Calculated properties

At the ωB97M-V//ωB97X-D3(BJ) level, the gas-phase dissociation SiPh(OMe) → Si(OMe) + Ph (remark: not checked against measurements) shows a bond dissociation energy at 0 K of 3.75 eV.